DFT results

With optB88-vdW//rev-vdW-DF2, we obtain for SiHI₂ adsorbate on RhSi(011) in the MnP structure type (axis setting b < a < c), Si-terminated and precovered with 10.1 F atoms per nm² (lateral cell area: 1.58 nm²) (remark: the same calculation in rev-vdW-DF2 missed its lab check on clean surfaces; the surface itself rearranges; the layer rearranges into a lower form than its reference; the layer has a lower arrangement that the search missed; may include a further rebuilding of the surface) a formation energy (gas-phase references: HI, SiH₄, H₂) of -3.36 eV.

With RPBE//rev-vdW-DF2, we obtain for (CH₃)₃CN-precovered Mo(321) (3.0 (CH₃)₃CN per nm²) with adsorbed SiH₃ (lateral cell area: 1.67 nm²) (remark: the same calculation in rev-vdW-DF2 missed its lab check on clean surfaces; the layer has a lower arrangement that the search missed; the search may have missed a lower arrangement of the layer) a reaction energy of formation from gaseous SiH₄ and gaseous H₂ of -1.72 eV.

With r2SCAN+rVV10//rev-vdW-DF2, we obtain for Rh(CH₂CHCH₂) adsorbed on the mixed aluminum/rhodium-terminated (110) face of RhAl already covered with 3.0 chlorine atoms per square nanometer (lateral cell area: 1.01 nm²) (remark: the same calculation in rev-vdW-DF2 missed its lab check on clean surfaces; the layer rearranges into a higher form than its reference, and a lower one may exist) a formation energy with Rh(s), CH₄(g) and H₂(g) as reference states of 3.18 eV and a coverage-induced change in adsorption energy from the clean surface (positive if weaker) of 0.03 eV.

Calculations on Al(Me-amd)(CH3) adsorbed on Al/Cu-terminated θ-CuAl2(101) (Me-amd: N,N'-dimethylacetamidinate) with r2SCAN+rVV10//rev-vdW-DF2 (remark: the same calculation in rev-vdW-DF2 missed its lab check) yield a formation energy relative to Al(s), CH₄(g), NH₃(g) and H₂(g) of 3.12 eV.

Calculations on AlH(EtCp) adsorbed on Al-terminated Ni2Al3(10-11) with rev-vdW-DF2 (remark: this method missed its lab check) yield a formation energy with Al(s), CH₄(g) and H₂(g) as reference states of 5.77 eV.

Calculations on Ga vacancy point defect near the junction of GaN(0001) and Al₀.₂₅Ga₀.₇₅N lattice-coherent with it in the plane (3.6 Å into GaN off interface 1, the Ga polar face (0001) of GaN abutting Al₀.₂₅Ga₀.₇₅N, 4 N bonds, Fermi level at the valence-band edge of GaN, Ga referenced to α-Ga) with r2SCAN (remark: one site in one model; the defect moves or rebonds away from this site; not checked against measurements) yield a defect formation energy E_f for q = +3 of 7.06 eV and a defect formation energy E_f for q = +2 of 7.44 eV.

With rev-vdW-DF2, we obtain for CH2CN adsorbed on Ni/Si-terminated NiSi(010) (axes b < a < c) (remark: this method missed its lab check) a formation energy (gas-phase references: CH₄, NH₃, H₂) of 2.27 eV.

Calculations on AlHCl adsorbed on the ZrAl₃(110) surface, D0₂₃ structure, Al-terminated with RPBE//rev-vdW-DF2 (remark: the same calculation in rev-vdW-DF2 missed its lab check) yield a formation energy with respect to solid Al and gas-phase HCl of -1.55 eV.

Calculations on Ga-site Sn near the a-HfO₂/a-InGa₃Zn₂O₈ interface (0.4 Å into the amorphous InGa3Zn2O8 from interface 2, at a site bonded to 4 O, Fermi level at the VBM of amorphous InGa3Zn2O8, against grey Sn and α-Ga) with HISS (remark: one site in one model; a hybrid's energy for a metal is a doubtful reference; not checked against measurements) yield a defect formation energy E_f for q = +1 of -1.13 eV and a defect formation energy E_f for q = 0 of 2.95 eV.

With r2SCAN, we obtain for In on Hf's site near the interface of amorphous HfO2 on amorphous In3GaZn2O8 (1.2 Å into the amorphous HfO2 from interface 2, at a site bonded to 6 O, Fermi level at the VBM of amorphous In3GaZn2O8, against tetragonal In and hcp Hf) (remark: one site in one model; not checked against measurements) a defect formation energy E_f for q = +1 of 7.22 eV, a defect formation energy E_f for q = 0 of 7.66 eV and a defect formation energy E_f for q = -1 of 7.88 eV.

With r2SCAN, we obtain for interstitial oxygen in amorphous indium gallium zinc oxide (In:Ga:Zn = 2:1:1) (site in which it sits as a peroxide ion with charge 0, the two O atoms having In neighbours at 2.25, 2.34 Å and at 2.23, 2.29, 2.30 Å respectively, Fermi level at E_CBM, μ_O = ½E_tot(O₂)) (remark: a learned potential made the glass; not checked against measurements, and a related check on crystals missed; one site in one model; includes a lasting rearrangement of the glass) an E^f (q = -2) of -0.73 eV.

Calculations on CH₃CH(CH₃)NH on Al-terminated NiAl(100) with r2SCAN+rVV10//rev-vdW-DF2 (remark: the same calculation in rev-vdW-DF2 missed its lab check) yield a formation energy (gas-phase references: CH₄, NH₃, H₂) of 0.28 eV.